Simulation summary

With DFT-r2SCAN, we obtain for Zn$_{0.5}$In$_{0.31}$W$_{0.19}$O$_{1.535}$ glass (remark: a learned potential made the glass) a static dielectric constant ε$_{0}$ of 14.8. With r2SCAN+rVV10, we obtain for amorphous La84Zr16 oxide (remark: a learned potential made the glass) a density of 6.162 g/cm^3, a modulus of elasticity of 89.2 GPa, an average cation CN of 6.46, a mean bond length ⟨d⟩ of 2.416 Å and a formation energy of -3.68 eV per atom. Calculations on non-crystalline Zr$_{0.53}$Y$_{0.25}$Ti$_{0.22}$ with DFT-r2SCAN (remark: a learned potential made the glass) yield a density of 5.560 g/cm^3, a ⟨CN⟩ of 12.0, a mean bond length ⟨d⟩ of 3.229 Å and a formation energy of 0.181 eV per atom. Calculations on Ta$_{0.73}$Hf$_{0.19}$La$_{0.08}$O$_{2.325}$ glass with r2SCAN+rVV10 (remark: a learned potential made the glass) yield a density of 7.717 g/cm^3, a modulus of elasticity of 85.6 GPa, an average cation CN of 5.86, a mean bond length ⟨d⟩ of 2.044 Å and a formation energy of -3.21 eV per atom. Calculations on non-crystalline Co$_{0.56}$Hf$_{0.2}$B$_{0.24}$ with DFT-r2SCAN (remark: a learned potential made the glass) yield a density of 10.44 g/cm^3, a mean bond length ⟨d⟩ of 2.512 Å and a formation energy of -0.201 eV per atom. Calculations on Ta$_{0.4}$Ti$_{0.39}$Nb$_{0.21}$O$_{2.305}$ glass with r2SCAN with HSE06's shift (remark: a learned potential made the glass) yield a calculated Tauc-plot optical bandgap of 4.29 eV and a n at 633 nm of 2.226. Calculations on Hf$_{0.63}$Ti$_{0.2}$La$_{0.17}$O$_{1.915}$ glass with DFT-r2SCAN (remark: a learned potential made the glass) yield a static dielectric constant ε$_{0}$ of 20.1. With r2SCAN with HSE06's shift, we obtain for amorphous Hf50Ta50 oxide (remark: a learned potential made the glass) a calculated Tauc-plot optical bandgap of 4.68 eV and a n at 633 nm of 2.146. Calculations on Zr$_{0.58}$Hf$_{0.33}$Al$_{0.09}$O$_{1.955}$ glass with r2SCAN with HSE06's shift (remark: a learned potential made the glass) yield a calculated Tauc-plot optical bandgap of 5.27 eV and a n at 633 nm of 2.113. Calculations on Y$_{0.86}$Hf$_{0.14}$O$_{1.57}$ glass with DFT-r2SCAN (remark: a learned potential made the glass) yield a static dielectric constant ε$_{0}$ of 18.6. With r2SCAN with HSE06's shift, we obtain for In$_{0.1}$Sb$_{0.48}$Te$_{0.27}$Se$_{0.15}$ glass (remark: a learned potential made the glass; this method failed a lab check: Tauc gap, between like materials) a calculated Tauc-plot optical bandgap of 0.474 eV. With r2SCAN with HSE06's shift, we obtain for Hf$_{0.61}$Al$_{0.29}$Si$_{0.1}$O$_{1.855}$ glass (remark: a learned potential made the glass) a calculated Tauc-plot optical bandgap of 5.62 eV and a n at 633 nm of 1.945.